First-principles data

WC gives SrLaFe2O6 (No. 123) (spin-restricted) a density of states within about 0.2 eV of the Fermi level of 1.396 states/eV per atom.

GGA-PBE gives LaBi (No. 225) (at the lattice parameters of LaSb) a density of states within about 0.2 eV of the Fermi level of 0.149 states/eV per atom, a shear modulus (Hill average) of 28.78 GPa, a Young's modulus (Hill average) of 74.22 GPa, an elastic constant C11 of 145.3 GPa, an elastic constant C12 of 15.49 GPa and an elastic constant C44 of 15.50 GPa.

PW91 predicts that La2NP (No. 166) ((0001) in-plane biaxial strain of +1%) (remark: doubtful) has a density of states within about 0.2 eV of the Fermi level of 0.105 states/eV per atom.

GGA-PBEsol predicts that HfMoN2 (No. 187) ((0001) in-plane biaxial strain of +0.75%) has a density of states within about 0.2 eV of the Fermi level of 0.627 states/eV per atom, a mean Fermi velocity of 2.951 10⁵ m/s, an energy relative to the unstrained cell of 1.703 meV/atom and a mean in-plane stress, positive in tension of 3.826 GPa.

DFT-LDA gives LuGa3 (Pm-3m) a density of states within about 0.2 eV of the Fermi level of 0.374 states/eV per atom and a mean Fermi velocity of 7.769 10⁵ m/s.

MS2 predicts that ordered Ta0.5Nb0.5C (No. 166) ((0001) in-plane biaxial strain of -1.5%) has a density of states within about 0.2 eV of the Fermi level of 0.314 states/eV per atom and a mean Fermi velocity of 8.018 10⁵ m/s.

r2SCAN meta-GGA gives OsFeNi6 (No. 12) a density of states within about 0.2 eV of the Fermi level of 1.095 states/eV per atom, a spin polarisation near the Fermi level of -29.56 % and a largest spin moment on one atom of 3.254 μB.

WC gives B2 NiAl (No. 221) (12 GPa) a density of states within about 0.2 eV of the Fermi level of 0.386 states/eV per atom and a mean Fermi velocity of 7.679 10⁵ m/s.

MS2 predicts that Cu5NiSn2 (No. 38) (under biaxial strain of -3% in the (010) plane, other dimensions fixed) has a density of states within about 0.2 eV of the Fermi level of 0.377 states/eV per atom.

PBE+D3(BJ) predicts that ordered In0.5GaAl0.5Se3 (No. 146) (remark: doubtful) has a density of states within about 0.2 eV of the Fermi level of 0.012 states/eV per atom.

RPBE predicts that WRu2 (No. 227) (at the lattice parameters of TaRu2) has a density of states within about 0.2 eV of the Fermi level of 1.399 states/eV per atom.

SCAN gives TiCoAl2 (No. 123) a density of states within about 0.2 eV of the Fermi level of 0.692 states/eV per atom and a mean Fermi velocity of 3.391 10⁵ m/s.